Q: What does r2SCAN+U give for Rb6ZnCoO5 (space group #8)?
A: The ⟨V_Bader⟩(Rb) is 26.9 Å3, the ⟨V_Bader⟩(Zn) is 15.9 Å3, the ⟨V_Bader⟩(Co) is 17.9 Å3 and the ⟨V_Bader⟩(O) is 18.9 Å3.

Task: estimate the r2SCAN+rVV10 result for Rb2TlAg2Br7 (space group I4/mmm).
Answer: Tl 6s PDOS at EF (states/eV/Tl atom) 0.00, Tl 6p PDOS at EF (states/eV/Tl atom) 0.001, Ag 4d PDOS at EF (states/eV/Ag atom) 0.29 and Br 4p PDOS at EF (states/eV/Br atom) 0.21

Q: What does r²SCAN give for Mo3B2 (space group P4/mbm)?
A: The ε2 at 0.5 eV excluding the intraband (Drude) term is 120, the ε2 at 0.75 eV excluding the intraband (Drude) term is 74, the ε2 at 1 eV excluding the intraband (Drude) term is 45, the ε2 at 1.25 eV excluding the intraband (Drude) term is 46, the ε2 at 1.5 eV excluding the intraband (Drude) term is 42 and the ε2 at 2 eV excluding the intraband (Drude) term is 23.

Task: estimate the r2SCAN+rVV10 result for Sr2TeS (space group #123).
Answer: modulus of elasticity in shear 28.0 GPa, tensile modulus 69.0 GPa, Poisson's ratio ν 0.23, volumetric mass density 4.29 g cm⁻³, bulk modulus 42.9 GPa and universal anisotropy index A^U 0.79